Simulation summary

- MoO6Sr3 (C2/m, No. 12), -2.25% uniaxial strain along [010]: HSE06 d_max from Mo to its first coordination shell 1.923 Å, average transverse strain 0.636 %
- MoNi2Ru3 (Amm2, No. 38), -1% uniaxial strain along [100]: r2SCAN d_max from Mo to its first coordination shell 2.752 Å, average transverse strain 0.284 %